Calculated properties

Calculations on the (001) surface of CsMgAs (space group P4/nmm, tetragonal) with r2SCAN+rVV10 yield a surface energy of 0.17 J/m^2. With r2SCAN+D4, we obtain for the (001) surface of Ra2P (space group I4/mmm, tetragonal) (remark: perhaps lowered by a distortion) a surface energy of 0.25 J/m^2. Calculations on the (100) surface of Ta2Co5Rh (space group P4/mmm, tetragonal) with DFT-r2SCAN yield a surface energy of 2.73 J/m^2. With DFT-r2SCAN, we obtain for the (11-20) surface of MnNi3Al4 (space group R-3m, rhombohedral) a surface energy of 1.60 J/m^2. Calculations on the (001) surface of FeNiP6 (space group Pna21) (no spin) with DFT-r2SCAN (remark: may be polar) yield a surface energy of 1.03 J/m^2. Calculations on the (110) surface of Ba4Mg4SbAs3F4 (space group P4mm, tetragonal) with DFT-r2SCAN yield a surface energy of 0.79 J/m^2. With DFT-r2SCAN, we obtain for the (001) surface of Bi4Sc3InO16 (space group P2) a surface energy of 1.47 J/m^2. Calculations on the (11-21) surface of Mg3Se2S (space group P63/mmc, hexagonal) with DFT-r2SCAN yield a surface energy of 0.71 J/m^2. Calculations on the (101) surface of Al3Mo8N16 (space group P2/m, monoclinic) with DFT-r2SCAN yield a surface energy of 1.46 J/m^2. Calculations on the (101) surface of NiTlBi2 (space group Pnma, orthorhombic) (no spin) with DFT-r2SCAN yield a surface energy of 0.18 J/m^2. Calculations on the (001) surface of MnZrN2 (space group Pnma, orthorhombic) with DFT-r2SCAN yield a surface energy of 1.52 J/m^2. With DFT-r2SCAN, we obtain for the (1-21) surface of NiAl6TiO12 (space group P-1, triclinic) a surface energy of 1.81 J/m^2.